Within HSE06 on r²SCAN geometries, an O atom (neighbours Ga at 1.83 Å (which has 3 O), In at 2.18 Å (5 O), In at 2.19 Å (5 O); 2.8 Å from the defect) at an O vacancy holding one H (charge 0; as H on metal; the missing O was bonded to 1 In and 2 Ga; nearest metals Ga at 1.6 Å, In at 2.1 Å, Ga at 2.4 Å, In at 3.5 Å and Zn at 3.5 Å) in underdense amorphous InGaZnO$_{4}$ of density 5.53 g/cm³ (remark: not checked against measurements; a learned potential made the glass; this form is never the stable one in HSE06) is found to have a Fermi contact coupling A$_{iso}$ of ¹⁷O of -79.0 MHz, a ¹⁷O hyperfine principal value (smallest in magnitude) of -50.0 MHz, an intermediate-magnitude ¹⁷O A-tensor principal component of -51.0 MHz and a principal ¹⁷O hyperfine coupling constant of largest magnitude of -135 MHz. One impact of a neutral 4 eV Xe atom on clean Pt(111) surface (incidence angle 45° from the surface normal, impact parameters 1.72 and 1.99 Å to two top-layer Pt atoms, slab at 0 K) was studied in r²SCAN molecular dynamics (remark: not checked against measurements; one trajectory, not a mean), where its number of target bonds broken and not re-formed equals 0.00.